Task: estimate the r2SCAN+rVV10 result for the SiSe$_2$(110) (Ibam)/Sb$_2$AsS$_2$(20$\bar{1}$) (C2/m) interface.
Answer: ideal work of separation 0.22 J/m2, closest atomic contact across the interface 3.14 Å and interface dipole -0.02 eV

Task: estimate the r2SCAN+rVV10 result for R-3m CaCN2(01-12) on Fm-3m GeTe(110).
Answer: ideal work of separation 0.35 J/m2, closest atomic contact across the interface 2.17 Å and interface dipole -0.79 eV

Task: estimate the r2SCAN+rVV10 result for Pm-3m MgAu(110) on Fd-3m Co3O4(110) (remark: this method failed a lab check: work of separation).
Answer: ideal work of separation 2.38 J/m2

Task: estimate the r2SCAN+rVV10 result for the La$_{10}$Si$_8$O$_3$(10$\bar{1}$0) (P6/mmm)/SrNb$_2$O$_6$(101) (P2$_1$/c) interface (remark: this method failed a lab check: work of separation).
Answer: ideal work of separation 1.27 J/m2

Q: What does r2SCAN+rVV10 give for the interface between Pd(001) and YAlO$_3$(001) (remark: this method failed a lab check: a work of adhesion's change between two substrates)?
A: The ideal work of separation is 1.54 J/m2, the work of adhesion W$_{ad}$ (at most 2γ_metal) is 1.54 J/m2 and the θ$_c$ is 106 degrees.

Q: What does r2SCAN+rVV10 give for the PdGa(100) (P2$_1$3)/ErSb(100) (Fm$\bar{3}$m) interface?
A: The ideal work of separation is 1.36 J/m2, the closest atomic contact across the interface is 2.73 Å and the contact potential difference V$_{CPD}$ is 0.36 eV.

Q: What does r2SCAN+rVV10 give for the interface between Zn(0001) and CoSi(110)?
A: The ideal work of separation is 1.63 J/m2, the work of adhesion W$_{ad}$ (at most 2γ_metal) is 1.15 J/m2, the θ$_c$ is 0 degrees and the interface distance d$_{int}$ is 1.64 Å.

Task: estimate the r2SCAN+rVV10 result for the interface between Cd(0001) and ZrSiO$_4$(100) (remark: this method failed a lab check: a work of adhesion's change between two substrates).
Answer: ideal work of separation 0.49 J/m2, work of adhesion W$_{ad}$ (at most 2γ_metal) 0.49 J/m2 and θ$_c$ 86 degrees